Simulation summary

Crystal & Symmetry & Case & Method & Remark & Result \\
\hline
CaSiN$_{2}$ & I$\bar{4}$2d & antimony substitutional on silicon, 1 in 16 & MACE-MPA-0 (machine-learned potential) & - & energy of substitution 4.30 eV \\
Hf$_{2}$In$_{5}$ & - & (100) slab, about 10 Å thick, with Zn for the outermost In & DFT-r2SCAN & - & E$_{vac}$ − E$_{F}$ 3.95 eV \\
AtBr$_{2}$Cl & Cmc2$_{1}$ & - & HSE06+D3(BJ) & - & average electron effective mass 0.72 m0 \\
Ga$_{4}$Al$_{4}$Te$_{3}$Se$_{5}$ & P3m1 & antimony substitutional on tellurium (site 1 of 3), 1 in 9 & r2SCAN+rVV10 & doubtful & total spin magnetic moment of the cell 0.419 Bohr magnetons; maximum local spin moment 0.061 Bohr magnetons \\
Cr6Rh5Pt & Immm & (001) surface, 11.2 Å film & DFT-PBEsol & doubtful: the cells may be in different spin or electronic states, so their differences needn't come from the stated change & maximum local spin moment 2.651 Bohr magnetons \\
Y$_{2}$InAlN$_{4}$ & Pm & neutral interstitial oxygen, 32-atom cell, from the pure elements & DFT-PBEsol & - & ΔE$_{f}$ -1.88 eV \\
Hf2Co2In & - & (100) film, about 7 Å thick (on the ordered crystal's own axes) & DFT-HSE06 & - & E$_{vac}$ − E$_{F}$ 3.58 eV \\
CdHg$_{4}$Te$_{5}$ & I$\bar{4}$m2 & - & Stillinger-Weber (force field) & - & B$_{0}$ 42 GPa \\
Cd$_{6}$S$_{4}$SeTe & P3m1 & neutral cadmium vacancy defect (site 4 of 6), 36-atom cell, from the pure elements & r2SCAN+D3(BJ)-ATM & doubtful: it includes the strain energy of another functional's geometry & ΔE$_{f}$ 3.68 eV \\
BaTiRhP2 & I-4m2 & neutral vacancy on the titanium sublattice, 25-atom cell, from the pure elements & OFR2 & doubtful: it includes the strain energy of another functional's geometry & ΔE$_{f}$ 2.97 eV \\
NiB & Cmcm & (001) slab, 5.9 Å film & DFT-PBEsol & - & near-Fermi-level density of states (DOS, window half-width ≈ 0.2 eV) 0.333 states/eV per atom \\
Pt$_{3}$Au & P4/mmm & - & PET-OMat-S (machine-learned potential) & - & E$_{f}$ 0.02 eV/atom \\
GeS & - & indium substitutional on germanium in a sheet, 1 in 16 & DFT-PBEsol & doubtful & theoretical widest band gap in the vicinity of the Fermi level 1.149 eV \\
Zr$_{2}$PbO$_{2}$ & I4/mmm & neutral antisite zirconium on the lead sublattice, 25-atom cell & v2-sregTM & doubtful: the average over energy may be far from the value at the Fermi level itself, and can even change the other way & near-Fermi-level density of states (DOS, window half-width ≈ 0.4 eV) 0.500 states/eV per atom \\
Na2LaRuO6 & I4/mmm & - & SevenNet-l3i5 (machine-learned potential) & - & volume 15.4 Å³/atom \\
HfTi7Ta4Fe4 & C2/m & - & DFT-r2SCAN & - & near-Fermi-level density of states (DOS, window half-width ≈ 0.4 eV) 0.993 states/eV per atom; degree of spin polarisation around E$_{F}$ -1.53 %; maximum local spin moment 1.459 Bohr magnetons; alloy formation enthalpy from the I4/mmm parent compounds Ti$_{2}$TaFe and Hf$_{2}$TaFe 8.422 meV atom⁻¹ \\